crystal; symmetry; case; theory; result
Hf2N3Zr2; P-1; V_N[0] center (next to 3 Hf and 3 Zr), 28-atom host supercell; DFT-HSE06; electronic density of states near the Fermi level (within about 0.4 eV) 0.323 states/eV per atom
CdMg3P3Rb; Pmm2; -; DFT-HSE06; theoretical band gap 1.9 eV
Ga2LaPdZn; I-4m2; (100) surface plane, 4.3 Å slab; HSE12s; workfunction 3.8 eV
Nb3W2Mo; P4mm; -; DFT-r2SCAN; "lattice parameter along the a axis 3.215 Å; c-axis lattice parameter 9.743 Å; mass density 12.24 g/cm^3; average nearest-neighbour interatomic distance 2.767 Å; shortest interatomic distance 2.737 Å"